Calculated properties

Calculations on Ag5ZnHf6 [Cmm2, orthorhombic] with PBEsol yield a lowest optical-branch frequency at the BZ center (negative for an imaginary mode) of 50.59 cm^-1.